Simulation summary

When Au8Cu7Mo intermetallic (space group Cmmm, no. 65) (far pair) is calculated with EAM (force field), the binding energy E_b of the defect pair (negative for attraction) is 0.175 eV.

We ran r²SCAN on the zinc nickel phosphide Zn4NiP7 (space group P1, no. 1) (middle pair) (remark: doubtful: the reference from which the result counts may be unsound) and found that its binding energy E_b of the defect pair (negative for attraction) is -0.748 eV.

We ran PBEsol on Ga12Al9Ge2P19 (space group P1) (middle pair) (remark: doubtful) and found that its binding energy E_b of the defect pair (negative for attraction) is 0.171 eV.

We ran r²SCAN on Bi2Si3O8Br (space group P1, no. 1) (middle pair) (remark: doubtful: the cells may be in different spin or electronic states, so their differences needn't come from the stated change) and found that its binding energy E_b of the defect pair (negative for attraction) is -4.384 eV.

We ran PBEsol on Cs7KCd4Pb4 intermetallic (space group Cm, no. 8) (close pair) and found that its binding energy E_b of the defect pair (negative for attraction) is 0.049 eV.

We ran SCAN0 on Sr4Sn2PO7 (space group Cmm2, no. 35) (far pair) (remark: doubtful: it includes the strain energy of another functional's geometry) and found that its binding energy E_b of the defect pair (negative for attraction) is -0.943 eV.

We ran HSE06 on AlGe13C2 (space group P1) (far pair) (remark: doubtful: it includes the strain energy of another functional's geometry) and found that its binding energy E_b of the defect pair (negative for attraction) is 0.043 eV.

We ran r²SCAN on the hafnium tungsten oxide Hf11WO3 (space group P-1, no. 2) (middle pair) (remark: doubtful: it includes the strain energy of another functional's geometry) and found that its binding energy E_b of the defect pair (negative for attraction) is -0.240 eV.

When the gallium lead aluminum nitride Ga13Pb2Al10N25 (space group P1, no. 1) (far pair) is calculated with r2SCAN+rVV10 (remark: doubtful: the reference from which the result counts may be unsound), the binding energy E_b of the defect pair (negative for attraction) is -0.189 eV.

When Sr6Cd4GeP7 (space group C2/m, no. 12) (close pair) is calculated with HSE06 (remark: doubtful: it includes the strain energy of another functional's geometry), the binding energy E_b of the defect pair (negative for attraction) is -0.162 eV.

We ran LDA on Se18S8I (space group C2, no. 5) (middle pair) (remark: doubtful: it includes the strain energy of another functional's geometry) and found that its binding energy E_b of the defect pair (negative for attraction) is -0.325 eV.

When Nb12Al13Co intermetallic (space group Cm, no. 8) (close pair) is calculated with HSE06 (remark: doubtful: it includes the strain energy of another functional's geometry), the binding energy E_b of the defect pair (negative for attraction) is 1.277 eV.

We ran r2SCAN+D4 on Bi2CN17 (space group P1, no. 1) (close pair) (remark: doubtful: it includes the strain energy of another functional's geometry) and found that its binding energy E_b of the defect pair (negative for attraction) is -1.575 eV.

We ran EAM (force field) on AlPt13Pd2 (space group P4/mmm) (far pair) and found that its binding energy E_b of the defect pair (negative for attraction) is 0.016 eV.

We ran r2SCAN+SOC on Pt3Cu16Au2Zn3 intermetallic (space group P1, no. 1) (middle pair) (remark: doubtful: it includes the strain energy of another functional's geometry) and found that its binding energy E_b of the defect pair (negative for attraction) is -0.098 eV.

When the lanthanum yttrium tantalum oxide LaY5Ta2O14 (space group P1, no. 1) (close pair) is calculated with r²SCAN (remark: doubtful: the reference from which the result counts may be unsound), the binding energy E_b of the defect pair (negative for attraction) is 0.630 eV.